Calculated properties

We ran DFT-PBEsol on tin atoms randomly occupying aluminum lattice sites in nickel monoaluminide (Pm-3m, cubic) (25.0 defects per 100 lattice sites, i.e. 50% of the Al sublattice) (remark: the lattice partly rebuilt itself on relaxing; a cell changed shape, which a film might not allow) and found that its RMS atomic displacement from lattice sites is 0.38 Å and its ε_max, largest principal strain against the volume-matched perfect crystal, in any cell, ±2 pp is 6.1 %.
When a single nickel adatom at the B-type step edge, with its triangular microfacet, on hafnium (0001) is calculated with r²SCAN+rVV10 (remark: the slab's magnetism may be an artefact), the adatom energy at the step bottom relative to the terrace is -0.622 eV.
We ran RPBE//rev-vdW-DF2 on atomic Co adsorbed on Al/Co-terminated CoAl(110) precovered with 2.2 I per nm² (surface cell area 0.91 nm²) (remark: the same calculation in rev-vdW-DF2 missed its lab check on clean surfaces) and found that its formation energy with respect to Co(s) is 0.79 eV.
When MoO₂Cl₂/Si(100)-(2×1)-Br (one Br bonded to each dimer atom) (coverage 0.85 per nm², reacted: MoO2Cl2Br (with Br from the surface, on Si)) is calculated with r²SCAN+rVV10 (remark: not checked against measurements; other products may be lower), the reactive adsorption energy E_ads vs. gas-phase adsorbate (more negative = stronger binding) is -0.46 eV.
We ran rev-vdW-DF2 on bilayer WSSe along the AbA BcB → AbA CaC sliding path (bottom layer S-W-Se, top layer Se-W-S, read upward) (ε_biaxial = +2%, registry given bottom first, anions in caps) (remark: not checked against measurements) and found that its unit-cell parameter frozen at the single-layer value for the imposed strain is 3.298 Å, its electrostatic potential step change (top − bottom, in vacuum) is 94.9 mV, its switchable 2D polarization (half the absolute change in out-of-plane dipole moment per unit area) is 0.420 pC/m, its single-layer 2D elastic constant C11 is 117.9 N/m and its single-layer 2D elastic constant C12 is 23.3 N/m.
When the reaction O-Sn(tBu)(NMe2)2* + H2O → O-Sn(tBu)(NMe2)(OH)* + HNMe2 (co-reactant's ligand exchange; following O-H* + Sn(tBu)(NMe2)3 → O-Sn(tBu)(NMe2)2* + HNMe2; the grafted Sn is bonded to one O of the surface) on hydroxylated bixbyite In2O3(111), with 3.4 bridging OH per nm² (1.78 nm² cell) is calculated with transition-state theory on RPBE//r²SCAN+rVV10 (remark: r2SCAN+rVV10 missed its lab check on barriers; a higher saddle may lie on the way), the log10 of the rate in s⁻¹ per unoccupied site for gas-phase reactant at 1 Torr crossing the barrier at 100 °C is -3.9, the log10 of the rate in s⁻¹ per unoccupied site for gas-phase reactant at 1 Torr crossing the barrier at 200 °C is -2.6, the log10 of the rate in s⁻¹ per unoccupied site for gas-phase reactant at 1 Torr crossing the barrier at 300 °C is -1.8, the log10 of the rate in s⁻¹ per unoccupied site for gas-phase reactant at 1 Torr crossing the barrier at 400 °C is -1.1, the log10 k (s⁻¹) for barrier crossing from the adsorbed state, 100 °C is 2.0 and the log10 k (s⁻¹) for barrier crossing from the adsorbed state, 200 °C is 4.1.
When SiH₃ adsorbed at 1.3 iPr-amd nm⁻² precoverage on the Si-terminated CoSi₂(111) surface (1.49 nm² cell, iPr-amd: N,N'-diisopropylacetamidinate) is calculated with rev-vdW-DF2 (remark: this method missed its lab check on clean surfaces; the clean surface's cell may differ in width), the change in E_ads with respect to the pristine surface (positive = less strongly bound) is 0.16 eV.
When the reaction Rh(CH2CHCH2)2* + H* → Rh(CH2CHCH2)* + CH3CHCH2* on Rh(100) is calculated with r²SCAN+rVV10//rev-vdW-DF2 (remark: the same calculation in rev-vdW-DF2 missed its lab check; the saddle is only one stage's, and another may be higher; DFT didn't follow the whole path), the reaction barrier referenced to the separately adsorbed reactants is 0.98 eV.
When Pd on Ti's site in rutile TiO2 (P42/mnm) (charge -1, spin 1/2, about D2h symmetry, nucleus: Ti with 6 O at 1.88 to 2.01 Å, 2.91 Å from the atom with the most spin, mean of 2 alike) is calculated with PBEsol on HSE06 geometries (remark: not checked against measurements), the ⁴⁷Ti quadrupolar coupling constant is 19.8 MHz.
When gaseous InCl3(CO)⁻ (doublet, in loosely held pieces, anion of: carbonyltrichloroindium) is calculated with ωB97X-D3(BJ), the distance between the closest pair of indium and chlorine atoms is 2.423 Å and the In-C internuclear distance is 3.688 Å.
When the reaction SiBrCl* → SiCl* + Br* on Mo/Si-terminated tetragonal MoSi2(110) is calculated with RPBE//rev-vdW-DF2 (remark: not checked against measurements), the Δ_rE for separately adsorbed species is -0.37 eV.
We ran DFT-r2SCAN on an In atom (bonded to 6 O; to 5 O without the defect; 3.64 Å from the defect) at interstitial H (charge -1; as H on metal; nearest metals Zn at 1.7 Å, Zn at 1.9 Å, Zn at 2.5 Å, Zn at 2.8 Å and Zn at 3.1 Å) in amorphous In-Ga-Zn-O (In:Ga:Zn = 2:1:3) (remark: such values missed their lab check, which had only other elements; a learned potential made the glass; usually not the lowest form at this charge; includes a lasting rearrangement of the glass) and found that its quadrupole coupling constant C_Q of ¹¹⁵In is 230 MHz and its EFG asymmetry parameter η is 0.72.
We ran r²SCAN+rVV10 on wurtzite-type ZnO with calcium substituted on 25% of the cation sites ((0001) film, +3% epitaxial strain, one Zn₃₆Ca₁₂O₄₈ SQS supercell) (remark: this method missed its lab check) and found that its in-plane optical dielectric constant (perpendicular to c) is 4.00 and its ε∞ (E ∥ c) is 3.96.
We ran r²SCAN on HSE06 geometries on a substitutional Pb impurity at the Si site (PbSi) in low quartz (silica) (charge -1, spin 1/2, about C1 symmetry, nucleus: O with 1 Si at 1.58 Å and 1 Pb at 2.10 Å, 2.1 Å from the atom with the most spin) and found that its ¹⁷O C_Q is -3.90 MHz and its Voronoi spin population of the atom is 0.104 electrons.
We ran rev-vdW-DF2 on the band of the symmetric N-H stretch of NH2 bonded to Hf (the higher in wavenumber of 2 such; one mode per cell) at the reacting site before the step N-HfCl(NH2)2* + NH3 → N-Hf(NH2)3* + HCl (earlier: HfCl4 binds at N-H and loses Cl as HCl, then NH3 replaces the grafted group's Cl with NH2, releasing HCl (twice)) on (0001) surface of β-Si₃N₄ bearing 6.0 NH₂ and 6.0 NH per square nanometer (cell area 1.5 nm²) (remark: such values missed their lab check in r2SCAN+rVV10) and found that its harmonic vibrational frequency is 3387 cm-1.
When polar orthorhombic (Pca21) Hf0.5Zr0.5O2 with Mg on 6.25% of the cation sites and Ta on 12.5% of the cation sites (stress-free, one quasi-random Hf13Zr13Ta4Mg2O64 cell, single domain, axis 1 the long one and 3 along the polarization as counted from fluorite) is calculated with DFT-HSE06 (remark: not checked against measurements), the piezoelectric coefficient e33 is -1.51 C/m², the piezoelectric coefficient e31 is -2.62 C/m², the piezoelectric coefficient e32 is -1.71 C/m², the piezoelectric coefficient e15 is -0.40 C/m² and the piezoelectric coefficient e24 is 0.54 C/m².